Simulation summary

## lanthanum indium germanide La2InGe (space group Fm-3m, #225)
PBEsol results
lowest optical phonon at the zone centre (negative if imaginary): 110.0 cm⁻¹

## NaYS2 (space group R3m)
PBEsol results
lowest optical phonon at the zone centre (negative if imaginary): 105.1 cm⁻¹
mean lattice thermal conductivity at 300 K: 4.225 W/(m K)
lattice thermal conductivity across the c axis at 300 K: 5.385 W/(m K)
lattice thermal conductivity along the c axis at 300 K: 1.905 W/(m K)
mean lattice thermal conductivity at 300 K with a single isotope of each element: 4.235 W/(m K)